First-principles data

CsCl-type NdHg by HSE06 (remark: doubtful: the run may have ended in a false, metastable or unconverged electronic or spin state) → total magnetic moment per atom 2.02 μB per atom
Ca6SnGeO2 [Pmma], 2 + 2 superlattice by SevenNet-l3i5+D3(BJ) (machine-learned potential) → G_VRH 38.32 GPa, Young's modulus (Voigt–Reuss–Hill average) 97.26 GPa, ν (Hill average) 0.269, polycrystalline longitudinal sound velocity 5.786 km s⁻¹, S-wave velocity of the polycrystalline material 3.252 km s⁻¹, elastic-constant Debye temperature TD 388.9 K
diiron boride (Fe2B) [I4/mcm] by r2SCAN (remark: doubtful: it includes the strain energy of another functional's geometry) → E_f -0.21 eV per atom; vs experiment: formation enthalpy -71.2 kJ/mol (tetragonal)
Rh3Sn [Pm-3m] by PBEsol → E_f -0.25 eV per atom